[PET-OMAD-S (machine-learned potential)] AsAuCa (P-62m, hexagonal): E_f = -0.8 eV per atom
[SevenNet-l3i5 (machine-learned potential)] HfMgO6Y2 (R-3, rhombohedral): E_f = -3.3 eV per atom
[TM] Cd2CuV (P4/mmm, tetragonal): E_f = 0.3 eV per atom
[PET-MAD-S 1.6 (machine-learned potential)] F5KMg2 (Immm, orthorhombic): E_f = -3.6 eV per atom
[r²SCAN] Ta2Ge3 (C2/m): E_f = -0.1 eV per atom
[MACE-MPA-0 (machine-learned potential)] Pt5Ni7 (Pmmm): E_f = -0.1 eV per atom
[HSE] Au2Pd7 (P-31m, trigonal) (remark: doubtful: it includes the strain energy of another functional's geometry): E_f = 0.0 eV per atom
[r2SCAN+rVV10] Fe2CoPd3 (P2/m) (remark: doubtful: it includes the strain energy of another functional's geometry): E_f = -0.1 eV per atom
[revTPSS] F6PbV (R-3m, rhombohedral) (remark: doubtful: it includes the strain energy of another functional's geometry): E_f = -2.6 eV per atom
[GGA-PBEsol] MgAg2GeSe4 (Ama2) (remark: doubtful: it relaxed to a cell whose proportions differ from the given one's by over 8%): E_f = -0.3 eV per atom
[GGA-PBEsol] ZrSiO4 (Pmmm): E_f = -2.9 eV per atom [lab value: ZrSiO4 (phase not stated): formation enthalpy = -2036 kJ/mol, or -3.517 eV/atom (298 K)]
[GGA-PBEsol] BMgN3Sr2 (P4/mmm, tetragonal): E_f = -0.9 eV per atom